First-principles data

monoclinic ordered AsSeBr0.75Cl0.25 (space group Cm) was studied in rVV10, where its average volume per atom equals 26.2 Å³/atom. Within HSEsol, trigonal Ni-Pt-Pb compound NiPtPb2 (space group P-3m1) is found to have an average volume per atom of 19.6 Å³/atom. Within DFT-r2SCAN, orthorhombic Ag-Al compound AgAl5 (space group Pmmm) is found to have an average volume per atom of 16.2 Å³/atom. tetragonal ordered Ge0.2Si0.8 (space group I-4m2) (at 1.5 GPa) was studied in DFT (LDA), where its average volume per atom equals 19.7 Å³/atom.